ωB97M-V//ωB97X-D3(BJ) predicts that gaseous InCl(OEt)⁺ (cation of: chloro(ethoxo)indium) (remark: the ion is at best metastable) has a spin multiplicity of the lowest electronic state of 1.
ωB97M(2)//PBE0-D3(BJ) predicts that the gas-phase reaction WOF4 + SiH4 → W(O)HF3 + SiH3F (remark: not checked against measurements) has an enthalpy of activation at 298 K (one step, relative to separated reactants) of 96.1 kJ mol⁻¹.